Simulation summary

crystal & space group & case & theory & result \\
\hline
MgTiRhGa & F-43m & - & DFT-PBEsol & mh* (harmonic average over directions) 0.920 m_e; Hill shear modulus 52.13 GPa; Young's modulus (Voigt–Reuss–Hill average) 139.4 GPa; elastic tensor component C11 167.4 GPa; elastic tensor component C12 130.1 GPa \\
ZnAuCuGeS4 & #82 & - & PET-MAD-S 1.6 (machine-learned potential) & maximum phonon frequency at Γ (simulation cell) 344.3 cm^-1 \\
WMo2B6 & #166 & - & rSCAN & density of states within about 0.2 eV of the Fermi energy 0.338 states/eV per atom \\
NbTaPbO6 & #8 & - & DFT-PBEsol & average electron effective mass 1.07 m_e \\
CuBC4N4 & #215 & -1.2% isotropic strain within the (111) plane & DFT-PBEsol & V/N 15.4 Å^3/atom \\
Mg6GeO8 & #225 & - & TASK & average electron effective mass 0.44 m_e \\
Si2Te3S & #8 & - & r2SCAN+D3(BJ) & average distance from S to its 2 nearest neighbors 2.155 angstrom; average distance from Te to its 2 nearest neighbors 2.514 angstrom \\
Ti2WRu & Fm-3m & - & r2SCAN+rVV10 & V/N 15.0 Å^3/atom \\